We ran LDA on Sr2MgH6 in P-3m1 and found that its elastic constant C33 is 105.6 GPa, its elastic constant C44 is 45.46 GPa, its Voigt-Reuss-Hill Poisson ratio ν_VRH is 0.169, its v_L (polycrystal) is 5.710 km/s, its polycrystalline transverse sound velocity is 3.603 km/s and its θ_D from the mean sound velocity is 524.7 K.